Computed values

CCSD(T)//ωB97X-D3(BJ) run on gas-phase ion-pair formation e⁻ + InCl2(NMe2) → InCl2⁻ + NMe2⁺ + e⁻ (remark: not checked against measurements; a ground state's spin is unsure; the ion is taken intact, though it has a lower isomer) finished: thermochemical threshold at 0 K = 8.07 eV
PBE0-D3(BJ)//ωB97X-D3(BJ) run on process CrO2F2(g) + e⁻ → CrO2F(g) + F⁺(g) + 2e⁻ (remark: not checked against measurements; the double hybrid and the other functionals disagree) finished: thermochemical threshold at 0 K = 21.57 eV
r2SCAN-D4//ωB97X-D3(BJ) run on polar dissociation of an isolated TaCl4(OCH2CF3) molecule to TaCl4⁺ and OCH2CF3⁻ by electron impact (remark: not checked against measurements) finished: thermochemical threshold at 0 K = 8.65 eV
ωB97M-V//ωB97X-D3(BJ) run on the gas-phase dissociative electron attachment e⁻ + SiH3(OEt) → SiH3⁻ + OEt (remark: not checked against measurements; a structure keeps a stray imaginary mode) finished: thermochemical threshold at 0 K = 3.23 eV
B2GP-PLYP-D3(BJ)//ωB97X-D3(BJ) run on gas-phase dissociative electron attachment e⁻ + TeMe(vinyl) → Te(vinyl)⁻ + CH3 (remark: not checked against measurements) finished: thermochemical threshold at 0 K = 0.28 eV
r2SCAN-D4//ωB97X-D3(BJ) run on neutral loss of CO on electron ionization of gaseous W(CO)(PH3) (products: W(PH3)⁺ + CO + 2 e⁻) (remark: not checked against measurements) finished: thermochemical threshold at 0 K = 8.27 eV
ωB97M-V//ωB97X-D3(BJ) run on the gas-phase ion-pair formation e⁻ + Rh(EtCp)(cod) → Rh(EtCp)⁻ + cod⁺ + e⁻, cod: 1,5-cyclooctadiene (remark: not checked against measurements; the double hybrid and the other functionals disagree) finished: thermochemical threshold at 0 K = 11.49 eV
PBE0-D3(BJ)//ωB97X-D3(BJ) run on the gas-phase dissociative ionization e⁻ + InCl(NH2) → In(NH2)⁺ + Cl + 2 e⁻ (remark: not checked against measurements) finished: thermochemical threshold at 0 K = 10.16 eV
r2SCAN-D4//ωB97X-D3(BJ) run on gas-phase ion-pair formation e⁻ + ZrCl3(OSiMe3) → ZrCl2(OSiMe3)⁺ (rearranged) + Cl⁻ + e⁻ (remark: not checked against measurements) finished: thermochemical threshold at 0 K = 8.09 eV
ωB97M-V//ωB97X-D3(BJ) run on dissociative ionization of gas-phase InCl3(CO) by electron impact to give InCl2(CO)⁺ + Cl + 2e⁻ (remark: not checked against measurements) finished: thermochemical threshold at 0 K = 11.46 eV
B2GP-PLYP-D3(BJ)//ωB97X-D3(BJ) run on gas-phase dissociative ionization e⁻ + SiEtF2 → SiEtF + F⁺ + 2 e⁻ (remark: not checked against measurements) finished: thermochemical threshold at 0 K = 22.60 eV
CCSD(T)//ωB97X-D3(BJ) run on the gas-phase dissociative electron attachment e⁻ + mmp → Me2CO + CH2OMe⁻ (rearranged), parent molecule: 1-methoxy-2-methyl-2-propoxyl radical (remark: not checked against measurements) finished: thermochemical threshold at 0 K = -1.84 eV